| Formula | Space group | Theory | Result |
|---|---|---|---|
| rhombohedral Y3ZrAl8 | R3m, #160 | r2SCAN | single-crystal elastic constant C11 195 GPa; single-crystal elastic constant C12 40.5 GPa; single-crystal elastic constant C13 45.5 GPa; single-crystal elastic constant C33 187 GPa; single-crystal elastic constant C44 82.0 GPa; single-crystal elastic constant C14 6.7 GPa |
| monoclinic Ca2ScPuO6 | P21/c, #14 | r²SCAN+U | average partial charge on calcium by Bader partitioning 1.59 e; average partial charge on scandium by Bader partitioning 2.10 e; average partial charge on plutonium by Bader partitioning 2.56 e; average partial charge on oxygen by Bader partitioning -1.31 e |
| orthorhombic CsYbGaTe3 | Cmcm, #63 | r²SCAN+rVV10 | Yb 5d contribution to N(EF) in states per eV per Yb atom 0.040; Yb 4f contribution to N(EF) in states per eV per Yb atom 3.62; Ga 4s contribution to N(EF) in states per eV per Ga atom 0.15; Ga 4p contribution to N(EF) in states per eV per Ga atom 0.082; Te 5s contribution to N(EF) in states per eV per Te atom 0.008; Te 5p contribution to N(EF) in states per eV per Te atom 0.071 |
| monoclinic Tl2Cr2TeSe6 | C2/m, #12 | r²SCAN+rVV10 shifted to the HSE06 gap | refractive index extrapolated to infinite wavelength 3.89; ε_inf 15.1; n at 589 nm 4.33; birefringence in the long-wavelength limit 0.376; Δn(589 nm) 0.942; direct absorption onset at α = 1 μm⁻¹ 0.93 eV |